First-principles data

Crystal  Space group  System  Method  Remark  Result
orthorhombic SrLa₅Au₆  Cmmm, no. 65  -  r²SCAN  -  shortest La–Au distance 3.20 Å; shortest Sr–Au distance 3.33 Å
tetragonal LiAg₄F₅  I4, no. 79  -  r2SCAN shifted to the HSE06 gap  -  calculated excess of the optical onset over the energy gap 0.14 eV; optical absorption edge at 10 μm⁻¹ (direct transitions only) 2.93 eV; optical absorption coefficient for vertical transitions at a wavelength of 589 nm 1.9 per μm; theoretical maximum power conversion efficiency of a 0.5 μm thick solar cell from direct absorption 22.4 %
NiTiS2  Pnma  -  HSE  -  calculated Eg 0.31 eV
trigonal Sr₂YbS₃  P3̄m1, no. 164  -  r2SCAN+rVV10  -  CIE 1976 lightness 43; a* coordinate in CIELAB color space 1; yellowness (b*) -4; colour coordinate C* (CIELAB) 4
tetragonal MgGaAlTe₄  I4̄, no. 82  -  HSE  -  calculated direct band gap 2.55 eV; calculated band gap with SOC 1.87 eV; calculated SOC-corrected minimum direct gap 2.25 eV
tetragonal ZrTi₂In₄  I4/mmm, no. 139  -  r²SCAN  -  CIE 1976 lightness 75; a* coordinate in CIELAB color space -1; yellowness (b*) 8; colour coordinate C* (CIELAB) 8
rhombohedral Ca₃EuI₈  R3̄m, no. 166  -  r2SCAN+rVV10 shifted to the HSE06 gap  -  optical absorption edge at 1 μm⁻¹ (direct transitions only) 3.31 eV; calculated excess of the optical onset over the energy gap 0.07 eV; optical absorption edge at 10 μm⁻¹ (direct transitions only) 6.70 eV; optical absorption coefficient for vertical transitions at a wavelength of 589 nm 0.00 per μm; theoretical maximum power conversion efficiency of a 0.5 μm thick solar cell from direct absorption 2.1 %
triclinic BaMo(BO₃)₂  P1̄, no. 2  -  r2SCAN+U  -  C45 -2.6 GPa; C46 -14.5 GPa; C56 -20.2 GPa
hexagonal Ta₃SnC₂  P6₃/mmc, no. 194  119Sn Mössbauer spectroscopy  r²SCAN  -  Sn isomer shift δ (vs. CaSnO₃ or SnO₂) 1.93 mm/s; quadrupolar splitting for Sn 1.92 mm/s; principal EFG component Vzz at the Sn site -23.2 ×10²¹ V/m²; ηQ(Sn) 0.00
tetragonal MnRh₄Zn₂Sn  P4/mmm, no. 123  -  r²SCAN  -  DOS at the Fermi level (SOC included) 0.45 per eV per atom
SrEuO(BO3)  Pnma  -  r²SCAN  -  depth of the opposite-spin VBM below the overall VBM 0.92 eV; fully spin-polarised energy range at the bottom of the conduction band 3.27 eV
tetragonal AgAu₅Zn₈  I4̄, no. 82  -  r²SCAN  -  bare plasma frequency ωpl 5.55 eV; root mean square (RMS) electron velocity on the Fermi surface 8.35 ×10⁵ m/s; product of resistivity and mean free path 14.5 ×10⁻¹⁶ Ω m²; lowest plasma frequency ωp 5.16 eV; Drude plasma energy (maximum over directions) 6.25 eV; product of bulk resistivity and mean free path (ρ0λ) along the optimal axis 11.5 ×10⁻¹⁶ Ω m²
orthorhombic Sr₂ZnZrSe₅  Cmc2₁, no. 36  -  r2SCAN+rVV10 shifted to the HSE06 gap  -  calculated excess of the optical onset over the energy gap 0.42 eV; optical absorption edge at 10 μm⁻¹ (direct transitions only) 2.71 eV; optical absorption coefficient for vertical transitions at a wavelength of 589 nm 3.2 per μm; theoretical maximum power conversion efficiency of a 0.5 μm thick solar cell from direct absorption 22.2 %
rhombohedral NaBa₃NpO₆  R3̄c, no. 167  -  r2SCAN+U  -  net magnetization 0.18 μ_B/atom
orthorhombic ordered PdGe₀.₅Si₀.₅  Pmc2₁, no. 26  -  r²SCAN  -  principal EFG component Vzz at the Ge site -5.80 ×10²¹ V/m²; ηQ(Ge) 0.27; magnitude of the Ge quadrupole coupling constant 27.5 MHz; highest ν_NQR(Ge) 4.55 MHz; principal EFG component Vzz at the Si site -2.85 ×10²¹ V/m²; ηQ(Si) 0.45
trigonal ThCoAs  P3̄m1, no. 164  -  HSE  -  calculated Eg 0.00 eV
tetragonal ordered Hf₀.₂₅Zr₀.₇₅Pd₃  P4/mmm, no. 123  -  r²SCAN  -  small-sphere absorption in water over the 400–700 nm range 6.7 μm²/μm³; small-sphere absorption in water over the 700–1350 nm range 1.7 μm²/μm³
cubic Rb₄CaMn₃F₁₂  Im3̄m, no. 229  -  r2SCAN+U  -  Néel transition temperature 43 K; mean-field critical temperature 69 K; Curie-Weiss temperature θCW -71 K; magnon bandwidth 7.1 meV; maximum spin wave speed c_max 2.7 km/s
Mg2RhTe  Cmcm  -  r²SCAN  -  principal EFG component Vzz at the Rh site -5.34 ×10²¹ V/m²; ηQ(Rh) 0.73; principal EFG component Vzz at the Te site -16.7 ×10²¹ V/m²; ηQ(Te) 0.04
trigonal Fr₃KCd₂F₉  P3̄m1, no. 164  -  HSE  -  calculated band gap in one spin channel 6.68 eV
triclinic Sm₂Cu(SO₄)₂(TeO₃)₂  P1̄, no. 2  -  HSE  4f levels left out  calculated direct band gap 4.38 eV; calculated band gap with SOC 4.34 eV
orthorhombic La₂CuTiSe₅  Cmc2₁, no. 36  -  r²SCAN  -  electron mass parallel to the a-axis 1.2 mₑ; c-axis electron effective mass 2.0 mₑ; electron effective mass me* along the b direction 3.9 mₑ
Rh2SnSb  P21/m  -  r²SCAN  -  imaginary part of the dielectric constant due to interband transitions at 3 eV 14; imaginary part of the dielectric constant due to interband transitions at 5 eV 12
Al2V2O7  C2/c  -  r2SCAN+U  -  mean atomic spin moment of vanadium including its induced spin density 1 μB